Simulation summary

| Crystal | Case | Functional | Remark | Result |
|---|---|---|---|---|
| bare NiSi(010), in the setting Pnma, whose b is the shortest axis | S atom (bonded to 4 F, and to 2 Si of the surface) of intact adsorbed SF4, coverage 0.89 per nm² | r2SCAN ΔSCF on r2SCAN+rVV10 geometries | its lab check passed, but had no case like this; the thin slab distorts; the surface is metastable, as it has a lower form; at best metastable, as a reacted form is lower | S 2p3/2 binding energy (referenced to the Fermi level, calibrated to one measured line) 166.96 eV |
| W(110) slab with a p(2×1) array of O adatoms in threefold-coordinated hollows (½ monolayer) | S atom (in SH; bonded to H, and to 3 W of the surface) of the adsorbed product of the step H2S → SH* + H* (H2S dissociates at a bond to H), adsorbate coverage of 0.88 per nm² | RPBE ΔSCF on r2SCAN+rVV10 geometries | its lab check passed, but had no case like this; the product may have lower forms | S 2p3/2 binding energy (referenced to the Fermi level, calibrated to one measured line) 162.40 eV |
| sphalerite-type ZnS(110) with one H₂S for each top-layer Zn, one third of them dissociated into SH and H | surface S atom (bonded to H and Zn; accepting an H bond from N, donating an H bond to S; 0.3 Å above the adsorbate-free surface's top heavy atom) beside reacted HNMe2 (turned into C2H8N (with H from the slab, with no bond to the surface)), adsorbate coverage of 0.82 per nm² | PBEsol ΔSCF on r2SCAN+rVV10 geometries | its lab check passed, but had no case like this; the surface is metastable, as it has a lower form; other products may be lower | EB(S 2p3/2) (adsorbate-free surface E_vac = 0, calibrated to one experimental line) 166.62 eV; S 2p3/2 relative binding energy (substrate line set to zero) 0.15 eV |
| clean Ni(111) | S atom (in C2H5S; bonded to C, and to 3 Ni of the surface) of reacted EtSH (split into C2H5S (on Ni) and H (on Ni)), adsorbate coverage of 1.20 per nm² | RPBE ΔSCF on r2SCAN+rVV10 geometries | its lab check passed, but had no case like this; other products may be lower | S 2p3/2 binding energy (referenced to the Fermi level, calibrated to one measured line) 162.36 eV |